otherwise clean silicon(001) with the 2×1 reconstruction, reaction AlCl2* → AlCl* + Cl* (decomposition of an adsorbed fragment; the group's Cl moves to a surface Si atom that is three or more bonds from its site) at neighbouring atoms of two dimers in one row (Si-AlCl2 and Si-Cl), 2.36 nm² surface cell; HSE06-D3(BJ)//r²SCAN+rVV10 (remark: not checked against measurements; the surface rearranged as it relaxed); reaction energy: 0.08 eV; reaction energy (to the product, at the best site found): -0.36 eV
Mo substituting for Al at the coincidence interface of Al3Sc(111) with Ru(0001), one solute atom per 0.87 nm², matched at 3:13 surface cells, rotated by 16.1°, Ru strained by 2.7% and 2.7%; PBEsol (remark: the same calculation in r2SCAN missed its lab check; an idealized interface, with no sites tried inside the Ru; the conductor would break within itself first); Rice-Wang change in the work of separation per solute atom (negative if embrittling) (solute on the Al3Sc fracture surface): 0.29 eV
unsupported 6-cation-layer Hf$_{0.5}$Zr$_{0.5}$O$_{2}$ (101) slab cleaved from the tetragonal P42/nmc phase, Miller indices w.r.t. a = 3.6, b = 3.6, c = 5.2 Å, alternating Hf/Zr planes, clean, 1 V_O and 1 Mg_Hf per 45 Å², subsurface dopants (cation layer 2); r²SCAN+rVV10 (remark: not checked against measurements; the doped film is only metastable); solution energy (taking up rock-salt MgO and giving off monoclinic HfO2): 0.172 eV per Mg; change on doping in the vacuum-level step (face near the dopants minus far face): -0.99 eV
bare monoclinic-phase HfO$_{2}$ (-111) substrate, Co atom (in C11H10Co2O5; bonded to 5 C and Co) of the adsorbed product of the step CCTBA → CO* + C11H10Co2O5* (CCTBA dissociates at its Co-C bond), surface coverage 0.76 nm⁻²; PBEsol ΔSCF on r²SCAN+rVV10 geometries (remark: not checked against measurements; the product may have lower forms; less sure for a transition metal in a compound); core-level Co 2p3/2 binding-energy shift (relative to Co bonded to 5 C and Co in gaseous CCTBA): -0.70 eV
indium phosphide (InP), $\mathrm{As_{In}}$ center, M$_{tot}$ = 0 μ_B at q = +2, M$_{tot}$ = 1 μ_B at q = +1; HISS (remark: such values missed their lab check); vertical emission energy if radiative (electron capture at charge +2): 0.58 eV; vertical photoionization energy (electron release from charge +1): 1.18 eV; vertical emission energy if radiative (hole capture at charge +1): 0.55 eV; vertical photoionization energy (hole release from charge +2): 1.15 eV
otherwise clean germanium (001)-(2×1) surface, reaction SH* → S* + H* (decomposition of an adsorbed fragment; the group's H moves to a surface Ge atom that is bonded to its site, and its S atom bonds to a surface Ge atom that is two bonds from its site) at neighbouring atoms of two dimers in one row (Ge-SH and Ge-H), surface cell area 2.56 nm²; rev-vdW-DF2//r²SCAN+rVV10 (remark: r2SCAN+rVV10 missed its lab check on barriers; a state with two lone dangling bonds may have a lower, spin-polarized form); activation barrier: 1.13 eV; reverse barrier: 0.84 eV
cubic zirconium nitride, diffusion of the $\mathrm{Pd_{Zr}}$-$\mathrm{Va_{Zr}}$ complex, path: the lowest for long-range travel; PBEsol (remark: a rival form or path lies close; not checked against measurements); migration barrier at a hydrostatic volume change of -1.5%: 2.990 eV; migration barrier at a hydrostatic volume change of +1.5%: 2.787 eV; migration barrier at -2% biaxial strain in the (001) plane in the most favourable orientation: 3.101 eV; migration barrier at +2% biaxial strain in the (001) plane in the most favourable orientation: 2.611 eV; migration barrier at -1% strain under uniaxial stress along [100] in the most favourable orientation: 2.927 eV; migration barrier at +1% strain under uniaxial stress along [100] in the most favourable orientation: 2.837 eV
HfSiO4 (space group I41/amd), Si on Hf's site next to Ti on Hf's site, charge +1, spin 1/2, about C1 symmetry, nucleus: Si with 5 O at 1.72 to 1.85 Å and 1 Si at 2.53 Å, part of the defect, 3.05 Å from the atom with the most spin; PBEsol on HSE06 geometries; net spin on the atom (in its Voronoi cell): -0.001 electrons